DFT results

GaAl2N3 [Cmc21], (110) surface / DFT-r2SCAN / E$_{surf}$ 2.25 J/m^2